{"formula": "Mn2NPY", "sg": "Cmcm, #63", "xc": "HSE06", "theoretical Eg [eV]": 0.00}
{"formula": "B2CNi2Sc(100) surface", "sg": "I4/mmm, #139", "case": "film 8.4 angstroms in thickness", "xc": "LDA", "theoretical Eg [eV]": 0.00, "lab value": "bulk B2CNi2Sc (I4/mmm): band gap = 0 eV (a metal, no gap)"}
{"formula": "BaCoO5Ta(110) surface", "sg": "C2/c, #15", "case": "film 10.6 angstroms in thickness", "xc": "HSE03", "theoretical Eg [eV]": 2.75}
{"formula": "HfS3Se3Sn2", "sg": "R3, #146", "case": "two-dimensional (2D) nanosheet, N = 2 layers", "xc": "HSEsol", "theoretical Eg [eV]": 1.00}
{"formula": "Cu2Pt3W(110) surface", "sg": "P4/mmm, #123", "case": "film 7.8 angstroms in thickness", "xc": "HSE06", "theoretical Eg [eV]": 0.00}
{"formula": "CaZnIn4", "case": "(110) film, about 13 Å thick (on the ordered crystal's own axes)", "xc": "HISS", "theoretical Eg [eV]": 0.00}
{"formula": "V2TiO5", "sg": "Cmcm", "case": "(001) surface, 14.6 Å film", "xc": "HSE06", "theoretical Eg [eV]": 1.90}
{"formula": "Ge2STe", "sg": "P21/m", "xc": "HISS", "theoretical Eg [eV]": 0.92}
{"formula": "AsGaIn2P2(100) surface", "sg": "I-4m2, #119", "case": "film 8.2 angstroms in thickness", "xc": "LDA", "theoretical Eg [eV]": 0.99}
{"formula": "ordered MgSe0.5Te0.5(11-20) surface", "sg": "R-3m, #166", "case": "film 12.1 angstroms in thickness", "xc": "HSE06", "theoretical Eg [eV]": 1.64}
{"formula": "AgAuN2O6", "sg": "P2, #3", "xc": "mBJ", "theoretical Eg [eV]": 2.40}
{"formula": "CdK2S4Sn(100) surface", "sg": "I-4, #82", "case": "film 18.1 angstroms in thickness", "xc": "vdW-DF2", "theoretical Eg [eV]": 1.70, "lab value": "bulk CdK2S4Sn (monoclinic): band gap = 2.2 eV"}